Calculated properties

With MACE-MPA-0 (machine-learned potential), we obtain for Hf5RhNi4 [No. 123] (remark: without LO-TO splitting) a highest Γ-point phonon frequency of 134 1/cm.
Calculations on TaW7 [No. 65] with DFT-PBEsol (remark: without LO-TO splitting) yield a highest Γ-point phonon frequency of 223 1/cm.
Calculations on Ca4SbAsBr2 [No. 119] with DFT-PBEsol (remark: without LO-TO splitting) yield a highest Γ-point phonon frequency of 222 1/cm.
With DFT-PBEsol, we obtain for Pt7Al [No. 225] (remark: without LO-TO splitting) a highest Γ-point phonon frequency of 213 1/cm.